trigonal Al$_4$Cr$_2$O$_9$ (P$\bar{3}$c1); r²SCAN+U; m$_e$* in the ab plane: 29 m_0; m$_e$* along c: 7.0 m_0
monoclinic RbTlAgCl$_6$ (C2); r²SCAN+rVV10; electron effective mass along a direction 5° from [101]: 9.7 m_0; electron effective mass along the b axis: 11 m_0; electron effective mass along a direction 6° from [10$\bar{1}$]: 49 m_0